Calculated properties

Crystal, Symmetry, Method, "Absolute ratio of negative- to positive-Grüneisen mode contributions to thermal expansion at 300 K, calculated with r²SCAN [%]"
Cs2Te, Fm-3m, r2SCAN+rVV10, 10